Calculated properties

When neutral Vac_{Pd} in Fe3Pd in Fm-3m, No. 225 (Pd-rich limit) is calculated with r²SCAN, the ΔE_f is 1.6 eV.
When neutral Vac_{O} in Sr2Cu3O5 in Cmmm, No. 65 (O-rich limit) is calculated with r²SCAN, the ΔE_f is 2.6 eV.